Q: What does PBE give for CsTlI4 in I-4?
A: The density is 4.23 g/cm³ and the cohesive energy is 2.07 eV/atom.

Q: What does r2SCAN give for Co2NpGe2 in No. 139?
A: The formation energy is -0.45 eV/atom.

Task: estimate the r2SCAN result for V2ThSi2C in No. 123 (remark: the magnetic order is undecided).
Answer: magnetic moment 0.00 μB/atom

Q: What does r2SCAN give for IrLuLa2 in No. 62 (spin polarization neglected)?
A: The density is 9.06 g/cm³, the cohesive energy is 5.36 eV/atom and the states at Fermi level is 1.037 per eV per atom.

Task: estimate the the learned potential PET-MAD, at its own relaxed structure and not DFT's result for Li6Cu2MgO6 in C2/m.
Answer: volume in a learned potential, at its own relaxed structure 9.83 Å³ per atom, formation energy in a learned potential, at its own relaxed structures -1.744 eV per atom and energy above rivals in a learned potential, at its own relaxed structures 79 meV per atom

Task: estimate the r2SCAN result for MoCr3La2Sr2O12 in No. 12.
Answer: formation energy -2.97 eV/atom

Q: What does r²SCAN+rVV10 give for tantalum dioxide chloride in No. 65?
A: The volume is 19.8 Å³/atom.

Task: estimate the r²SCAN+rVV10 result for Sn2SiS4 in No. 14.
Answer: magnetic moment 0.00 μB/atom